Calculated properties

Within r²SCAN+rVV10, the reaction Si-O + NH3 → Si-NH2 + H-O of one molecule with one Si-O bond in a-ZrSiO₄ (one typical bond, r(Si–O) = 1.68 Å, CN(attacked Si) = 4 O, CN(leaving O) = 2 Si + 1 Zr, θ at O = 87°, 123° relative to the bond) (remark: barely checked against measurements; a learned potential made the glass; other bonds change too; probably about 0.2 eV too low, to judge by coupled cluster on molecules; the search is unsure in glasses with a metal; the highest of 3 saddles; includes the molecule's move from another atom, where it may react more easily; a higher saddle may lie on the way) is found to have a ΔE‡ relative to the molecule's lowest minimum beside the bond of 2.47 eV. The etch step (*O)2SiCl2 + HF(g) → (*O)SiCl2F + *OH (HF breaking the Si-O back bond; once the site has reacted with 1 HCl) on α-cristobalite SiO2(101) with 4.9 Cl per nm² (1.63 nm² cell) was studied in r²SCAN+rVV10 (remark: this method missed its lab check on barriers), where its reaction barrier measured from the adsorbed initial state equals 1.36 eV, its saddle-point energy relative to the separated-reactant asymptote equals 1.08 eV, its activation energy of the reverse reaction equals 0.88 eV and its overall reaction barrier, taken as the greatest climb from any state to one after it equals 1.36 eV. The etch step *HfF + HF(g) → *HfF-F + H (on 1 O), where F is shared with Hf (HF splitting its H-F bond; once the site has reacted with 1 HF) on clean (1̄11) facet of m-HfO₂ (periodic surface cell, 1.31 nm² in area) was studied in r²SCAN+rVV10 (remark: not checked against measurements; a higher saddle may lie on the way; the saddle covers only a later part of the step), where its energy barrier from the start of the reaction path equals 0.08 eV and its saddle-point energy relative to the separated reactants equals -1.48 eV. The ligand transfer F* + SiCl2(CH3)2 → Cl* + SiFCl(CH3)2, which hands Cl to a top In atom (originally bonded to 3 O and 3 F) on fluorinated bixbyite In₂O₃(111), F areal density 3.4 × 10¹⁴ cm⁻² (periodic surface cell, 1.78 nm² in area) was studied in ωB97M-V//r²SCAN+rVV10 (remark: r2SCAN+rVV10 missed its lab check on barriers; the reagent may bind far more strongly at the surface's O), where its reaction barrier with respect to the adsorbed reactant equals 0.76 eV. The ligand transfer F* + SOCl2 → Cl* + SOFCl, which hands Cl to a top Ga atom (originally bonded to 5 F) on (011̄2) GaF₃ at the fivefold site (periodic surface cell, 2.01 nm² in area) was studied in HSE06-D3(BJ)//r²SCAN+rVV10 (remark: r2SCAN+rVV10 missed its lab check on barriers; the barrier may be largely the molecule's release from another site), where its reaction barrier with respect to the adsorbed reactant equals 1.08 eV, its saddle-point energy relative to the separated reactants equals -0.23 eV and its ETS − E_products(ads) equals 0.33 eV. The etch step (*Ge)2(*GeI)GeI + HF(g) → (*Ge)2GeIF + *GeHI (HF breaking the Ge-Ge dimer bond) on mono-I-terminated Ge(100)-(2×1) (one I bonded to each dimer atom) (periodic surface cell, 1.28 nm² in area) was studied in HSE06-D3(BJ)//r²SCAN+rVV10 with a ωB97M-V cluster correction (remark: r2SCAN+rVV10 missed its lab check on barriers; a lower path may exist), where its reaction barrier with respect to the adsorbed reactant equals 2.39 eV, its saddle-point energy relative to the separated reactants equals 2.19 eV and its Ea,rev equals 1.38 eV. Within HSE06-D3(BJ)//r²SCAN+rVV10, the etch step (*N)SiCl3 + HCl(g) + H2O(g) → *NH + H2O(g) + SiCl4(g) (HCl breaking the last Si-N back bond, with H2O as the proton's relay; once the site has reacted with 2 HCl) on β-Si₃N₄(0001) with a mixed termination of 6.0 NH and 6.0 Cl per nm² (simulation box with 1.50 nm² in-plane area) (remark: r2SCAN+rVV10 missed its lab check on barriers; includes the strain of a crowded layer) is found to have a reaction barrier measured from the adsorbed initial state of 1.56 eV, a saddle-point energy relative to the separated-reactant asymptote of 0.94 eV, a transition-state energy relative to the adsorbed products of 2.77 eV and an overall activation energy (maximum energy rise from any state to any later state, desorption included) of 1.56 eV. Within RPBE//r²SCAN+rVV10, the reaction O-H* + O-AlMeCl* → (O)2AlCl* + CH4 (later ligand exchange; following O-H* + AlMe2Cl → O-AlMeCl* + CH4; the grafted Al is bonded to one O and one OH of the surface) on hydroxyl-terminated hexagonal La₂O₃(0001) with a surface OH density of 10.0 nm⁻² (slab model with a 1.20 nm² lateral cell) (remark: r2SCAN+rVV10 missed its lab check on barriers) is found to have an activation energy Ea of 1.66 eV and a barrier for the back reaction of the adsorbed products of 1.05 eV. The etch step (*Si)3Si(OH) + HF(g) + H2O(g) → (*Si)2SiF(OH) + *SiH + H2O(g) (HF breaking the Si-Si back bond, with H2O as the proton's relay) on OH-Si(111) (every atop Si site bearing one OH) (simulation box with 1.15 nm² in-plane area) was studied in HSE06-D3(BJ)//r²SCAN+rVV10 with a CCSD(T) cluster correction (remark: r2SCAN+rVV10 missed its lab check on barriers; a higher saddle may lie on the way), where its reaction barrier measured from the adsorbed initial state equals 2.24 eV, its saddle-point energy relative to the separated-reactant asymptote equals 0.78 eV and its transition-state energy relative to the adsorbed products equals 1.98 eV. The etch step *GaCl + HF(g) → *GaCl-F + H (on 1 N) (HF splitting its H-F bond) on GaN (0001) slab carrying 0.75 Cl per top Ga (1.05 nm² cell, Ga site starting with 1.94, 1.95 and 1.97 Å bonds to N and one 2.17 Å bond to Cl) was studied in ωB97M-V//r²SCAN+rVV10 (remark: not checked against measurements; a barrierless path may exist; a higher saddle may lie on the way; the polar slab has an unscreened field; the saddle covers only a later part of the step), where its reaction barrier with respect to the adsorbed reactant equals 1.56 eV, its saddle-point energy relative to the separated reactants equals 1.13 eV and its overall activation barrier (maximum energy increase from any state to a subsequent one) equals 1.56 eV. The etch step (*Ge)(*Si)GeCl2 + HCl(g) → (*Ge)GeCl3 + *SiH (HCl breaking the Ge-Si back bond; once the site has reacted with 1 HCl) on Si0.5Ge0.5(100)-(2×1), with one Cl on each dimer atom (at the Ge that starts bonded to Cl at 2.17, Cl at 2.18, Si at 2.41 and Ge at 2.45 Å, whose 2.41 Å bond breaks, 1.22 nm² cell) was studied in HSE06-D3(BJ)//r²SCAN+rVV10 (remark: r2SCAN+rVV10 missed its lab check on barriers; a lower path may exist; includes the strain of a crowded layer; one random arrangement of the alloy), where its reaction barrier measured from the adsorbed initial state equals 1.96 eV, its saddle-point energy relative to the separated-reactant asymptote equals 1.76 eV, its activation energy of the reverse reaction equals 2.02 eV and its overall reaction barrier, taken as the greatest climb from any state to one after it equals 1.96 eV. Within r²SCAN+rVV10, the ligand transfer F* + SiCl3(CH3) → Cl* + SiFCl2(CH3), which hands Cl to a top Sc atom (originally bonded to 5 F) on (100) ScF₃ at the fivefold site (periodic surface cell, 1.62 nm² in area) (remark: this method missed its lab check on barriers; the barrier may be largely the molecule's release from another site) is found to have a reaction barrier with respect to the adsorbed reactant of 0.30 eV, a saddle-point energy relative to the separated reactants of -0.51 eV and an ETS − E_products(ads) of 0.49 eV. The reaction CCTBA → CO* + C11H10Co2O5* (dissociative adsorption) on pristine TiN(100) surface (slab model with a 1.16 nm² lateral cell) was studied in rev-vdW-DF2//r²SCAN+rVV10 (remark: r2SCAN+rVV10 missed its lab check on barriers), where its activation energy with respect to the adsorbed reactant equals 0.74 eV, its ΔETS with reactants at infinite separation as reference equals -1.39 eV, its reverse reaction barrier equals 0.68 eV and its effective energy barrier (largest climb from any state to any later state on the path) equals 0.74 eV. Within RPBE//r²SCAN+rVV10, the etch step *Zn + *OH + HF(g) + H2O(g) → *Zn-F + H2O(g) + H2O(g) (HF turning OH into H2O, with H2O as the proton's relay) on hydroxylated wurtzite ZnO(10-10), with 3.0 terminal OH, 3.0 bridging OH and 3.0 H2O per nm² (simulation box with 1.34 nm² in-plane area) (remark: not checked against measurements) is found to have a reaction barrier measured from the adsorbed initial state of 0.43 eV, a saddle-point energy relative to the separated-reactant asymptote of -0.22 eV, a transition-state energy relative to the adsorbed products of 0.27 eV and an overall activation energy (maximum energy rise from any state to any later state, desorption included) of 0.43 eV. The reaction O-H* + Ti(OiPr)4 → O-Ti(OiPr)3* + iPrOH (first ligand exchange) on hydroxylated m-ZrO₂(1̄11) surface bearing 2.3 terminal and 2.3 bridging OH plus 2.3 H₂O per nm² (slab model with a 1.33 nm² lateral cell) was studied in ωB97M-V//r²SCAN+rVV10 (remark: r2SCAN+rVV10 missed its lab check on barriers), where its activation energy with respect to the adsorbed reactant equals 0.91 eV, its ΔETS with reactants at infinite separation as reference equals -1.84 eV and its barrier for the back reaction of the adsorbed products equals 0.14 eV. The reaction H2S(g) → SH* + H* (dissociative adsorption; SH goes to the Ga atom and H to the As atom) at the two atoms of one dimer (bare Ga and bare As) on bare GaAs (001) face with the α variant of the centered 4×4 reconstruction (dimer located midway along its block, lateral cell area 1.28 nm²) was studied in rev-vdW-DF2//r²SCAN+rVV10 (remark: r2SCAN+rVV10 missed its lab check on barriers), where its activation energy with respect to the adsorbed reactant equals 0.73 eV, its ΔETS with reactants at infinite separation as reference equals 0.18 eV and its reverse reaction barrier equals 0.76 eV. Within r²SCAN+rVV10, the etch step *OH + *OH → *O + H2O(g) (H2O forming from OH and a neighbouring OH; once the site has reacted with 2 HF) on bare (11̄02) surface of α-Al₂O₃ (simulation box with 1.22 nm² in-plane area) (remark: not checked against measurements; the initial surface may have a lower form) is found to have a reaction barrier of 1.66 eV. Within r²SCAN+rVV10, the reaction Si-O + CH3OH → Si-OCH3 + H-O of one molecule with one Si-O bond in a-La₂Si₂O₇ (attack on Si with 4 O ligands, at one bond of length 1.62 Å selected for a low TS, leaving O attached to 1 Si and 2 La at 85° and 125° relative to the bond) (remark: barely checked against measurements; a learned potential made the glass; other bonds change too; probably about 0.2 eV too low, to judge by coupled cluster on molecules; the search is unsure in glasses with a metal; includes the molecule's move from another atom, where it may react more easily) is found to have a ΔE‡ relative to the molecule's lowest minimum beside the bond of 1.02 eV. Within rev-vdW-DF2//r²SCAN+rVV10, the reaction Mg(C5H5)2(g) → MgC5H5* + C5H5* (dissociative adsorption; MgC5H5 goes to the N atom and C5H5 to the In atom) at two top atoms that face each other across a trough (bare In and bare N) on bare InN(112̄0) surface (slab model with a 1.40 nm² lateral cell) (remark: r2SCAN+rVV10 missed its lab check on barriers; a higher saddle may lie on the way; a lower path may exist; the saddle may be that of another motion) is found to have an activation energy with respect to the adsorbed reactant of 1.23 eV, a ΔETS with reactants at infinite separation as reference of -0.50 eV and a reverse barrier from an intermediate of 0.60 eV. The reaction O-Ti(NEtMe)3* + H2O → O-Ti(NEtMe)2(OH)* + HNEtMe (co-reactant's ligand exchange; following O-H* + Ti(NEtMe)4 → O-Ti(NEtMe)3* + HNEtMe; the grafted Ti is bonded to one O of the surface) on hydroxylated (001) surface of anatase TiO₂, bearing 4.7 terminal OH groups per square nanometre (slab model with a 1.28 nm² lateral cell) was studied in r²SCAN+rVV10 (remark: this method missed its lab check on barriers; a barrierless path may exist; a higher saddle may lie on the way; the saddle covers only a later part of the step; the starting surface has a lower form), where its energy barrier measured from the start of the path equals 0.01 eV, its ΔETS with reactants at infinite separation as reference equals -0.92 eV and its overall activation energy, largest rise from any state to a later one, with desorption included equals 0.58 eV. Within HSE06-D3(BJ)//r²SCAN+rVV10, the etch step CH2F2(g) → CH2F (on 1 P) + F (on 1 Ga) (CH2F2 breaking its C-F bond) on bare GaP(110) (1.25 nm² cell) (remark: not checked against measurements) is found to have a reaction barrier with respect to the adsorbed reactant of 1.02 eV, a saddle-point energy relative to the separated reactants of 0.67 eV, an Ea,rev of 1.92 eV and an overall activation barrier (maximum energy increase from any state to a subsequent one) of 1.02 eV. The reaction Ge-Se + H2 → Ge-H + H-Se of one molecule with one Ge-Se bond in amorphous GeSe (mean over 3 typical bonds) was studied in PBE0-D3(BJ) on r²SCAN+rVV10 geometries (remark: barely checked against measurements; a learned potential made the glass; probably about 0.2 eV too low, to judge by coupled cluster on molecules; many such bonds gave no path; at some sites the attacked bond doesn't fully break), where its ΔE‡ relative to the molecule's lowest minimum beside the bond equals 1.66 eV. Within RPBE//r²SCAN+rVV10, the reaction O2 → O* + O* (dissociative adsorption) on clean copper (111) surface (slab model with a 0.88 nm² lateral cell) (remark: r2SCAN+rVV10 missed its lab check on barriers) is found to have an activation energy with respect to the adsorbed reactant of 0.15 eV, a ΔETS with reactants at infinite separation as reference of 0.07 eV and a reverse reaction barrier of 2.08 eV. The etch step SF6(g) → 4 F (each on 1 Si) + SF2 (on 1 C) (SF6 breaking its S-F bond) on bare 4H-SiC(11-20) (1.07 nm² cell) was studied in HSE06-D3(BJ)//r²SCAN+rVV10 (remark: not checked against measurements; a spin crossing wasn't calculated), where its reaction barrier with respect to the adsorbed reactant equals 0.47 eV, its saddle-point energy relative to the separated reactants equals 0.16 eV and its overall activation barrier (maximum energy increase from any state to a subsequent one) equals 0.47 eV.